Ta₂VFe in P4/mmm, no. 123, substitutional Zn on the Fe site (Zn_Fe), substitution level 1/8 / DFT-PBEsol / DOS within ~0.4 eV of EF 0.852 states/eV per atom / electron spin polarization in an energy window around EF 4.82 % / maximum atom-resolved spin moment 0.458 Bohr magnetons
LaPdGaN in P4/nmm, no. 129, neutral missing Pd atom (VPd), relative to the pure elements, supercell of 32 atoms / DFT-PBEsol / ΔEf 2.01 eV
NiCuAl3 in P3m1, neutral Cu-on-Al antisite (next to 6 Al, 3 Cu and 3 Ni), 30-atom cell / DFT-PBEsol / DOS within ~0.4 eV of EF 0.223 states/eV per atom
Ta₄Nb₂Al₇ in R3m, no. 160 / DFT-r2SCAN / formation enthalpy -0.34 eV per atom
La₃YBi₂Sb₂ in Cmmm, no. 65 / sX-LDA / DOS within ~0.4 eV of EF 0.135 states/eV per atom
NaTaOCl₄, neutral missing Na atom (VNa) in a sheet, 28-atom simulation cell / DFT-HSE06 / work function φ 8.53 eV
Y₈Ag₂Ga, slab cut parallel to the (100) plane, approximately 8 Å thick, indexed in the ordered unit cell, with Cu on the outermost Ag sites / DFT-PBEsol / DOS within ~0.2 eV of EF 1.121 states/eV per atom
Sr₂Ag₂NiO₂Se₂(100) surface in I4/mmm, no. 139, slab thickness = 7.9 Å / CHGNet 0.3.0 (machine-learned potential) / E_surf 0.57 J/m²
Hf₅ZrC₄N₂ in P3m1, no. 156, neutral C on the N site (CN) (site 1 of 2), 48-atom simulation cell / SCAN+rVV10 / DOS within ~0.4 eV of EF 0.166 states/eV per atom
Mg₃SSe₂(100) surface in Immm, no. 71, slab thickness = 5.7 Å / PET-OMat-S (machine-learned potential) / E_surf 0.88 J/m²
ScZrRh₂ in Fm3̄m, no. 225 / PET-OMat-S (machine-learned potential) / polycrystalline shear modulus in the Voigt-Reuss-Hill approximation 28.15 GPa / isotropic Young's modulus in the Voigt–Reuss–Hill (VRH) scheme 79.46 GPa / C11 163.4 GPa / C12 142.5 GPa / C44 53.24 GPa / Poisson's ratio (Hill) 0.411
Y₂RuNi in P4/mmm, no. 123 / DFT-PBEsol / formation enthalpy -0.34 eV per atom